First-principles data

Q: What does r2SCAN+rVV10 give for Aem2 Ta3S2(010) on Fm-3m Cu(110)?
A: The work of separation (WoS) is 1.08 J/m^2, the shortest interatomic distance across the interface is 2.13 Å and the work function difference (film minus the substrate) is 0.397 eV.

Task: estimate the r2SCAN+rVV10 result for P63/mmc Zr(10-11) on Fm-3m MgO(100) (remark: this method failed a lab check: work of separation).
Answer: work of separation (WoS) 1.13 J/m^2

Task: estimate the r2SCAN+rVV10 result for a hexagonal Ti2InN (0001)/orthorhombic perovskite KNbO3 (010) junction.
Answer: shortest interatomic distance across the interface 1.99 Å and interface dipole 0.751 eV

Q: What does HSE06 with r2SCAN's spin-orbit shift give for WSi2N4 on InSe?
A: The computed energy gap of the bottom layer is 2.39 eV and the computed energy gap of the top layer is 2.73 eV.

Q: What does r2SCAN+rVV10 give for 1L-SnS2/1L-In2Se3-tet?
A: The Eb is 11.9 meV Å⁻², the interlayer separation is 3.51 Å and the interface dipole is 0.0307 eV.

Q: What does r2SCAN+rVV10 give for P4/mmm MnGa(001) on P4/nmm NaMgAs(001) (remark: this method failed a lab check: work of separation)?
A: The work of separation (WoS) is 0.556 J/m^2.

Task: estimate the HSE06 + SOC result for the Ge0.28125Si0.71875–Si0.875Ge0.0625Sn0.0625 heterointerface, (001) orientation, at the in-plane lattice constant of Si.
Answer: conduction band offset Ec(second layer) − Ec(first layer) -0.0914 eV, valence band offset Ev(first layer) − Ev(second layer) -0.00161 eV, computed energy gap of the first layer 0.915 eV and computed energy gap of the second layer 0.822 eV

Q: What does r2SCAN+rVV10 with HSE06 band edges give for a film of Au (111) on ZnWO4 (010)?
A: The barrier height ΦBn is 1.45 eV.

Q: What does r2SCAN+rVV10 give for 1L-GaGeTe/1L-GeBi2Te4?
A: The Eb is 13.9 meV Å⁻², the interlayer separation is 3.72 Å and the interface dipole is -0.0917 eV.

Q: What does r2SCAN+rVV10 give for an orthorhombic Ag3Sn (001)/rhombohedral KPrO2 (0001) junction (remark: this method failed a lab check: work of separation)?
A: The work of separation (WoS) is 0.329 J/m^2.

Q: What does r2SCAN+rVV10 with HSE06 band edges give for hexagonal AlN (11-20)/tetragonal Ca3BN3 (110)?
A: The valence band offset Ev(film) − Ev(substrate) is -1.19 eV and the conduction band offset Ec(film) − Ec(substrate) is 3.16 eV.

Task: estimate the r2SCAN+rVV10 with HSE06 band edges result for trigonal GaPO4 (10-12)/tetragonal Sr4As2O (001).
Answer: valence band offset Ev(film) − Ev(substrate) -4.21 eV and conduction band offset Ec(film) − Ec(substrate) 0.758 eV

Q: What does r2SCAN+rVV10 give for Fm-3m Al(110) on P-6m2 InSe(0001)?
A: The shortest interatomic distance across the interface is 2.85 Å and the interface dipole is -0.0786 eV.

Task: estimate the r2SCAN+rVV10 result for F-43m TiCoSb(110) on Im-3 IrAs3(110).
Answer: work of separation (WoS) 2.68 J/m^2, shortest interatomic distance across the interface 2.28 Å and interface dipole -0.421 eV

Task: estimate the a dielectric-dependent hybrid + SOC result for the LaScO3–PbHfO3 heterointerface, (001) orientation, at the in-plane lattice constant of LaScO3 (remark: this method failed a lab check: barrier for electrons).
Answer: conduction band offset Ec(second layer) − Ec(first layer) -1.91 eV

Task: estimate the r2SCAN+rVV10 with HSE06 band edges result for tetragonal AlInP2 (100) [zincblende (110)]/orthorhombic MoO3 (100).
Answer: valence band offset Ev(film) − Ev(substrate) 2.72 eV and conduction band offset Ec(film) − Ec(substrate) 1.70 eV